Computed values

Calculations on ordered Ge0.5Si2Sn0.5C2 (P3m1, No. 156) (biaxially strained by +0.75% in the (0001) plane) with rev-vdW-DF2 yield an elastic strain energy of 1.946 meV/atom and a mean in-plane stress σ∥ (positive = tensile) of 3.049 GPa.
With EAM (force field), we obtain for PdAu (R-3m, No. 166) (biaxially strained by +0.75% in the (0001) plane) an elastic strain energy of 1.167 meV/atom and a mean in-plane stress σ∥ (positive = tensile) of 1.552 GPa.